{"formula": "La8AgGa2", "sg": "C2/m", "case": "(100) surface, 18.1 Å film", "xc": "hybrid DFT (HSE06)", "density of states within about 0.2 eV of the Fermi energy [states/eV per atom]": 0.904}
{"formula": "monoclinic UAg2Tl2Se4 (010)", "sg": "C2/m", "case": "4.2 Å thin film", "xc": "DFT (LDA)", "density of states within about 0.2 eV of the Fermi energy [states/eV per atom]": 1.159, "spin polarization near EF [%]": 100, "maximum site-projected spin moment [μB]": 1.785}
{"formula": "tetragonal Ru2CoNi2Al5", "sg": "P4mm", "xc": "DFT-PBEsol", "density of states within about 0.2 eV of the Fermi energy [states/eV per atom]": 0.398, "Hill shear modulus [GPa]": 110.3, "isotropic Young's modulus in the Voigt–Reuss–Hill (VRH) scheme [GPa]": 277.6, "elastic modulus C11 [GPa]": 297.3, "elastic modulus C12 [GPa]": 141.2, "elastic modulus C13 [GPa]": 127.2}
{"formula": "monoclinic La3Ni4Ga2 (010)", "sg": "C2/m", "case": "8.4 Å thin film", "xc": "DFT (r2SCAN)", "density of states within about 0.2 eV of the Fermi energy [states/eV per atom]": 0.812}
{"formula": "tetragonal MoRh3Zn2", "sg": "P4/mmm", "xc": "WC", "density of states within about 0.2 eV of the Fermi energy [states/eV per atom]": 0.637}
{"formula": "AgCu2", "sg": "I4/mmm", "case": "(110) surface, 5.7 Å film", "xc": "mBEEF", "density of states within about 0.2 eV of the Fermi energy [states/eV per atom]": 0.344}
{"formula": "hexagonal La3Co3Bi (0001)", "sg": "P6_3/m", "case": "8.5 Å thin film", "xc": "DFT-PBEsol", "density of states within about 0.2 eV of the Fermi energy [states/eV per atom]": 0.816, "maximum site-projected spin moment [μB]": 0.000}
{"formula": "tetragonal LaPd4In2", "sg": "I4/mmm", "xc": "optB86b-vdW", "density of states within about 0.2 eV of the Fermi energy [states/eV per atom]": 0.465}